Simulation summary

1. the aqueous cleavage of the W-N bond of WO2(OH)-NHWO2OH (a cluster model of the oxidised surface of a nitride of W) by HCl, 3 further explicit waters, etchant at 1 mol/L, its parts already together, a path on which the metal first binds the new group: ωB97M-V/SMD//B3LYP-D4 (remark: this method missed its lab check; the metal has fewer neighbors than in many solids, so may react far more easily than its film; the metal may hold too few waters; ωB97M-V's barriers on metals are below measured ones; forms with a further bridge, which can be much lower, were left out) ΔG‡ at 25 °C (maximum rise in G from the reactants or any prior minimum) 29.4 kJ/mol, per-bond log10 TST rate (rate in s⁻¹) for 1 M preassociated etchant at T = 25 °C 7.6